First-principles data

orthorhombic Bi1 Cu4 Sn3 (space group #25) was studied in PBEsol, where its volume per atom equals 19 Å^3/atom. Within LDA, the tetragonal Au2 Mg3 Pt1 (101) surface (space group #123) (12.1 Å film) (remark: doubtful) is found to have a density of electronic states g(E) within roughly 0.2 eV on either side of the Fermi level of 0.323 states/eV per atom.